Calculated properties

Within r2SCAN+rVV10, Cu in an interstitial position in α-As2Te3 (No. 12) (remark: this charge state isn't settled) is found to have a minimum Cu–As interatomic distance in charge state +1 of 2.32 Å.